{"compound": "otherwise clean 2×1-reconstructed Si(001) with one Ge atom at the closest like top site that shares no bond with the site", "system": "reaction H* + H* → H2(g) (recombinative desorption) at neighbouring atoms of two dimers in one row (Si-H and Si-H), 2.36 nm² cell", "method": "transition-state theory on rev-vdW-DF2//r2SCAN+rVV10", "remark": "r2SCAN+rVV10 missed its lab check on barriers; a bare dimer is flat rather than buckled in some state", "log10 of the rate constant of crossing the barrier in s⁻¹ (400 °C)": -0.7, "log10 of the rate constant of crossing the barrier in s⁻¹ (600 °C)": 2.7, "log10 of the rate constant of crossing the barrier in s⁻¹ (800 °C)": 4.8, "log10 of the rate constant of crossing the barrier in s⁻¹ (1000 °C)": 6.3}
{"compound": "low-cristobalite SiO2(101) with 4.9 single silanol groups per square nanometre", "system": "reaction O-Ru(C5H5)(CO)2* + H2O → O-Ru(OH)(CO)2* + CpH (co-reactant's ligand exchange; following O-H* + RuCpEt(CO)2 → O-Ru(C5H5)(CO)2* + C2H6; the grafted Ru is bonded to one O of the surface), 1.63 nm² cell", "method": "transition-state theory on rev-vdW-DF2//r2SCAN+rVV10", "remark": "r2SCAN+rVV10 missed its lab check on barriers; the products lie above the transition state", "log10 of the rate constant of crossing the barrier in s⁻¹ (from the adsorbed state, 300 °C)": 0.1, "log10 of the rate constant of crossing the barrier in s⁻¹ (from the adsorbed state, 400 °C)": 2.1}
{"compound": "silicon (100) surface in the 2×1 reconstruction with one chlorine atom at each end of every dimer", "system": "etch step (*Si)2(*SiCl)SiCl + H2O(g) + H2O(g) → (*Si)2(*SiCl)Si(OH) + HCl(g) + H2O(g) (H2O replacing Cl, with a second H2O as the proton's relay), 1.18 nm² cell", "method": "transition-state theory on r2SCAN+rVV10", "remark": "this method missed its lab check on barriers; the products lie above the transition state", "log10 of the rate constant of crossing the barrier in s⁻¹ (from the adsorbed state, 25 °C)": 10.8, "log10 of the rate constant of crossing the barrier in s⁻¹ (from the adsorbed state, 250 °C)": 11.4, "log10 of the rate constant of crossing the barrier in s⁻¹ (from the adsorbed state, 600 °C)": 11.8}